Simulation summary

PBEsol gives MgAl2SiO6 (R3) (remark: doubtful) a hole effective mass m_h* harmonically averaged over directions of 2.570 mₑ.
HSE06 gives elpasolite Cs2NaYbCl6 (biaxial ε_∥ = +1.2%, (001) plane) (remark: doubtful) a hole effective mass m_h* harmonically averaged over directions of 1.915 mₑ.
LDA predicts that Cd4SSe2Te (P-4m2) (remark: doubtful: the gap is so narrow that the bands may be inverted) has a hole effective mass m_h* harmonically averaged over directions of 0.092 mₑ.
r2SCAN+rVV10 predicts that C3H6O (P2_1/c) has a hole effective mass m_h* harmonically averaged over directions of 5.588 mₑ.
r2SCAN gives In4GaAlAs6 (Cm) a hole effective mass m_h* harmonically averaged over directions of 0.083 mₑ.
PBEsol predicts that C6H12N4O8Ge (P-1) (remark: doubtful) has a hole effective mass m_h* harmonically averaged over directions of 5.447 mₑ.
PBEsol predicts that HfTi7N8O4 (Imm2) (remark: doubtful) has a hole effective mass m_h* harmonically averaged over directions of 0.639 mₑ.
LAK gives Pb4HgS5 (I4) a hole effective mass m_h* harmonically averaged over directions of 0.475 mₑ.